PBE0-D3(BJ)//ωB97X-D3(BJ) gives the gas-phase dissociation AlMe3(CO) → AlMe2(CO) + CH3 (remark: not checked against measurements) a BDE at 0 K of 2.79 eV.
PBEsol at r²SCAN's lattice gives the O self-interstitial (O_i) in bixbyite indium sesquioxide in Ia-3, #206 (charge state +2, C1 symmetry) a ⟨d(O–O)⟩ over 2 O neighbors of the defect O of 1.442 Å.
harmonic transition-state theory on rev-vdW-DF2 gives CH3F(ads) → CH3(ads) + F(ads) on CoSi(100) with mixed Co/Si termination (remark: this method missed its lab check on barriers) a 200 °C forward rate constant, log10(k/s⁻¹) of 3.1, a 300 °C forward rate constant, log10(k/s⁻¹) of 4.5, a 400 °C forward rate constant, log10(k/s⁻¹) of 5.5, a 300 °C reverse rate constant per site at unit coverages, log10(k/s⁻¹) of -9.9 and a log10 of the reactive uptake coefficient per gas-surface collision at T = 300 °C of -7.5.
HSE06 on r²SCAN geometries gives a Zn atom (bonded to 4 O; 3.81 Å from the defect) at an O vacancy (charge 0; the missing O was bonded to 1 In, 1 Ga and 1 Zn; nearest metals In at 1.4 Å, Ga at 1.4 Å, Zn at 2.6 Å, Zn at 3.4 Å and Zn at 3.5 Å) in low-density non-crystalline InGaZnO4 (mass density 5.24 g/cm³) (remark: such values missed their lab check; a learned potential made the glass) a ⁶⁷Zn NQCC (C_Q) of -25.8 MHz.
r²SCAN + T-matrix and Boltzmann transport gives Sn on Ga's site in zinc-blende GaP in F-43m (charge +1, no free-carrier scattering, 1e20 defects/cm³) (remark: this method missed its lab check on dopants that give free carriers; the defect's scattering is probably a little low) a mean defect scattering rate of 0.5 THz phonons of 0.0051 ns⁻¹, a mean defect scattering rate of 1 THz phonons of 0.10 ns⁻¹, a mean defect scattering rate of 1.5 THz phonons of 0.79 ns⁻¹, a mean defect scattering rate of 2 THz phonons of 5.8 ns⁻¹ and a mean defect scattering rate of 3 THz phonons of 40 ns⁻¹.
HSE06 on r²SCAN geometries predicts that slip by 1/2[1-10] on (111) in Si in Fd-3m (in the shuffle set, with 2×10²⁰ free electrons per cm³) (remark: not checked against measurements; the cell has little or no gap) has an unstable stacking energy, atoms relaxed only perpendicular to the fault plane of 1845 mJ/m².
r²SCAN-D4/SMD//B3LYP-D4 predicts that Si-Si bond cleavage in SiH2(SiH3)-SiH3 (a cluster model of silicon) by HF in aqueous solution (3 additional explicit water molecules, 1 M etchant, direct pathway without adduct formation) (remark: this method missed its lab check; the change with temperature is unreliable) has a base-10 logarithm of the per-bond Eyring rate in s⁻¹ at 80 °C and an etchant concentration of 1 mol L⁻¹ of -3.6.
r²SCAN predicts that a pair of substitutional Al and F atoms on the Cu sublattice of copper in Fm-3m, #225 (pair at r = 4.35 Å, sites 4.37 Å apart in the undistorted lattice, 1 matrix atom neighbouring both, periodic cell of 108 sites) has a shortest fluorine-copper distance of 2.23 Å and a displacement of F from the ideal lattice site of 0.41 Å.
r²SCAN on r²SCAN+rVV10 geometries predicts that an F atom (bonded to C; one of 6 alike) of intact adsorbed hexafluoroacetylacetone (enol) on bare CoSi2(111), ending in a Si-Co-Si trilayer (coverage 0.91 per nm²) has a Q_Bader of F (ground state) of -0.65 e, a Bader atomic charge q(F) in the core-hole final state, hole charge counted of 0.06 e, an extra electrons in the adsorbate's Bader volumes with the core hole relative to the ground state (overestimate of charge transfer) of 0.57 and a peak-to-peak variation of the initial-state fluorine 1s shift among like atoms of 0.56 eV.
CCSD(T)//ωB97X-D3(BJ) predicts that gaseous Se(OH)(OMe) (name: hydroxo(methoxo)selenium) (remark: not checked against measurements) has a vertical ionization energy of 8.94 eV, an AIE of 8.51 eV, an electron affinity E(optimized neutral) − E(optimized anion) of 0.67 eV and a vertical photodetachment energy of the anion of 2.59 eV.
ωB97M-V//ωB97X-D3(BJ) gives gaseous Y(OH)2 (name: dihydroxoyttrium) (remark: not checked against measurements) a vertical ionization energy of 5.64 eV, an AIE of 5.58 eV, an electron affinity at the fixed neutral geometry of 0.69 eV, an electron affinity E(optimized neutral) − E(optimized anion) of 0.75 eV and a vertical photodetachment energy of the anion of 0.75 eV.
RPBE//r²SCAN+rVV10 gives (0001)-oriented AlN with NH2 (θ = 0.75) and NH3 (θ = 0.25) preadsorbed on separate top Al atoms, plus HF adsorbed at an areal density of 4.0 × 10¹⁴ cm⁻² (cell area 1.00 nm²) (remark: the polar slab has an unscreened field) a ΔE_vac vs. the unmodified surface (referenced to the potential deep in the slab) of 0.60 eV.
ωB97X-D3(BJ) gives gaseous GeH(OMe)2 (name: hydridodimethoxogermanium) a stockholder (Hirshfeld) charge on Ge of 0.41 e, a Hirshfeld (stockholder) charge of the terminal H directly attached to the central Ge of -0.04 e, a Hirshfeld fragment charge of each methoxido ligand of -0.18 e, a Hirshfeld ρs(Ge) of 0.64, a Hirshfeld spin on the terminal H bound directly to the central Ge of 0.12 and a Hirshfeld spin population of each OMe group of 0.12.
LC-ωPBE-D3(BJ)/SMD//B3LYP-D4 gives the aqueous cleavage of the Sn-O bond of Sn(OH)3-OSn(OH)3 (a cluster model of SnO2) by NH2OH (by its O) (3 further explicit waters, etchant at 1 mol/L, a path on which the metal first binds the new group) (remark: this method missed its lab check; includes the metal's uptake of water; the metal may hold too few waters; forms with a further bridge, which can be much lower, were left out) a free energy of intermediate 3 with respect to the isolated reactants at 25 °C (bond not yet cleaved, metal bearing a new group other than water) of -48.5 kJ/mol and a ΔG(separated reactants → product complex) at 25 °C of -48.9 kJ/mol.
HSE06-D3(BJ)//r²SCAN+rVV10 with a CCSD(T) cluster correction gives the etch step (*O)2SiCl2 + HF(g) → (*O)SiCl2F + *OH (HF breaking the Si-O back bond; once the site has reacted with 1 HCl) on low-cristobalite SiO2(101) carrying 4.9 single silanol (≡Si–OH) sites per nm² (in-plane cell area of 1.63 nm²) (remark: r2SCAN+rVV10 missed its lab check on barriers) an activation energy from the adsorbed state of 1.86 eV, a saddle-point energy relative to the separated-reactant asymptote of 1.27 eV and an Ea (reverse) of 1.19 eV.
r²SCAN+rVV10 predicts that one Pt atom on suspended single-layer 1T-HfS2 with a closest-spaced pair of V_S, one per face (remark: this method missed its lab check) has a −ΔE_ads at the most stable site, relative to the free atom of 7.62 eV, an energy at the top of the pass-through barrier, relative to the atom far from the sheet of -6.17 eV, an energy of the Pt atom at its global minimum site, bulk Pt as reference of -1.51 eV, a formation energy of the pass-through transition state, referenced to bulk Pt of -0.06 eV, a lowest-energy-site energy with respect to an adatom on the pristine monolayer of -2.99 eV and an energy at the top of the pass-through path measured from the adatom state on the pristine monolayer of -1.54 eV.
PBEsol ΔSCF on r²SCAN+rVV10 geometries predicts that a surface O atom (bonded to H and 2 Hf; donating an H bond to O; 0.6 Å below the surface's top heavy atom; one of 3 alike) of hydroxylated (-111) face of monoclinic-phase HfO2 bearing 2.3 terminal and 2.3 bridging OH groups per square nanometer (remark: its lab check passed, but had no case like this) has an O 1s binding energy (referenced to the vacuum level, calibrated to one measured line) of 536.25 eV and an O 1s chemical shift referenced to the substrate's own O 1s line of 0.90 eV.
rev-vdW-DF2 predicts that the reaction Ta(CH3)(NH)Cl2* + H* → Ta(NH)Cl2* + CH4* on N-terminated ε-TaN(10-11) (remark: this method puts whole depositions too far uphill) has a reaction energy with each species adsorbed separately of 0.28 eV.
ωB97M-V//r²SCAN+rVV10 predicts that the reaction Al* + 3 F* + C2H6(g) → Al vacancy + AlF2(C2H5)(g) + HF(g) at a top Al atom (originally bonded to 2 O and 2 F) on amorphous Al2O3 with 7.2 F/nm² (cell area 1.11 nm²) (remark: r2SCAN+rVV10 missed its lab check on which materials etch; one patch of a glass that a learned potential made; the surface is metastable, as it has a lower form) has an overall energy of reaction per atom etched of 4.95 eV.
r²SCAN+rVV10 gives Al(111) slab, initially bare, with Br surface coverage of 4.8 atoms per square nanometre (cell area 0.83 nm²) (remark: a rebuilt layer, which a real surface needn't reach) a mean Bader charge of added Br bonded to 2 Al of -0.83 e and a mean Br-Al bond distance for added Br coordinated to 2 Al of 2.525 Å.
r²SCAN+rVV10 gives a (001)-oriented SrRuO3/P4mm-PbTiO3/SrRuO3 heterostructure with RuO2-terminated electrodes under short-circuit boundary conditions (monodomain ferroelectric of 17 cation planes with PbO terminations, biaxially strained by -1%, cubic-perovskite-type SrRuO3 epitaxially strained to it, atomically sharp interfaces) (remark: not checked against measurements; carriers spilled into the film in r2SCAN+rVV10, so barriers and fields reflect a pinned band edge, not the interface) a normalized out-of-plane polarization P/P_bulk in the middle of the film of 79 %.
r²SCAN+rVV10 gives the reaction Zr-O + NH3 → Zr-NH2 + H-O of one molecule with one Zr-O bond in amorphous ZrO2 (at one 2.03 Å bond picked for a low transition state, with the attacked Zr bonded to 7 O, and the leaving O to 3 Zr at angles of 106° and 110° to the bond, in the product) (remark: a learned potential made the glass; other bonds change too; the attacked bond doesn't fully break) a Zr–O distance for the scissile bond (attacked to departing atom) of 2.21 Å, a Zr···N separation of the attacked centre and the guest molecule's N of 2.31 Å, a distance between the N of the molecule and the transferred H of 2.23 Å and a distance d(O–H) between the leaving and transferred atoms of 0.97 Å.
r²SCAN+rVV10//rev-vdW-DF2 gives CH/Mo(111) (A = 1.2 nm²) (remark: the surface itself rearranges) a mean energy of formation per adsorbate from CH4(g) and H2(g) at 13.3 per nm² of 1.32 eV.
DD-PBE0 on HSE06 geometries gives the H interstitial complexed with substitutional C on the Si site (H_i–C_Si) in beta-trisilicon tetranitride in P6_3/m, #176 (0 charge state, S = 1/2, symmetry close to Cs) (remark: this charge is never the stable one) a combined contribution of all carbon atoms to the net spin magnetisation of 0.62 electrons, a combined contribution of all hydrogen atoms to the net spin magnetisation of 0.02 electrons, a combined contribution of all nitrogen atoms to the net spin magnetisation of 0.27 electrons and a combined contribution of all silicon atoms to the net spin magnetisation of 0.10 electrons.